formula & space group & method & E − E(R3m) [meV atom⁻¹] \\
\hline
SiC & P63/mmc & PET-MAD-S 1.6 (machine-learned potential) & 887.4 \\